{"compound": "Ba2ZnSn", "space_group": "P21/m", "method": "r2SCAN meta-GGA", "solar absorptivity of the opaque material [%]": 55, "daylight transmittance of a 10 nm film [%]": 34, "spectral width of the hyperbolic regime [eV]": 0.00, "average interband dielectric loss factor ε″ over the 800–2500 nm band": 18}
{"compound": "BaCaMgSn2", "space_group": "I-4m2", "method": "r2SCAN meta-GGA", "solar absorptivity of the opaque material [%]": 54, "daylight transmittance of a 10 nm film [%]": 27, "spectral width of the hyperbolic regime [eV]": 0.00, "average interband dielectric loss factor ε″ over the 800–2500 nm band": 15}